Compound, Space group, System, Theory, Result
AlTiSiN, P63mc, -, SCAN+rVV10, heat of formation -0.49 eV/atom
Si5C, P3m1, at 2 GPa, SCAN+rVV10, density of states within about 0.2 eV of the Fermi energy 0.074 states/eV per atom